DFT results

α-Al$_{2}$O$_{3}$, complex formed by Y replacing Al and an O vacancy ($\mathrm{Y_{Al}}$–$\mathrm{V_{O}}$), net magnetization 1 μB (q = -1), 0 μB (q = -2)
functional: DD-r²SCAN
remark: the spin is unsure; a lower electronic state was found; such values missed their lab check
vertical photoionization energy (electron release from charge -2): 2.32 eV
vertical emission energy if radiative (hole capture at charge -2): 7.83 eV

α-cristobalite SiO2(101) with 4.9 single silanols per nm², band of the Si-O stretch of OH bonded to Hf and Si (one mode per cell) at the reacting site after the step Hf-O-H* + AlMe3 → Hf-O-AlMe2* + CH4 (earlier: HfCl4 binds at O-H and loses Cl as HCl, then H2O replaces the grafted group's Cl with OH, releasing HCl (three times)), 1.6 nm² cell
functional: r²SCAN+rVV10
remark: not checked against measurements; the product may have lower forms
infrared intensity (per cell, field normal to the surface): 36 km/mol

HfSi$_{2}$ (Cmcm), freestanding 0.83-nm-thick (110)-oriented thin film, 14-atomic-layer slab with two Si-terminated surfaces, each cleaved 0.38 Å above the underlying Si layer
functional: DFT (r2SCAN)
relaxed interlayer spacing (layers 1 and 2 from the top): 0.320 Å
relaxed interlayer spacing (layers 2 and 3 from the top): 0.979 Å
relaxed interlayer spacing (layers 3 and 4 from the top): 0.404 Å

α-quartz GeO$_{2}$ (P3$_{1}$21), Mg replacing Ge ($\mathrm{Mg_{Ge}}$), charge -1, spin 1/2, about C2 symmetry, nucleus: Ge with 4 O at 1.74 to 1.75 Å, 3.74 Å from the atom with the most spin, mean of 2 alike
functional: DD-PBE0 on HSE06 geometries
quadrupole coupling eQVzz/h of ⁷³Ge: 10.3 MHz
net spin on the atom (in its Voronoi cell): 0.000 electrons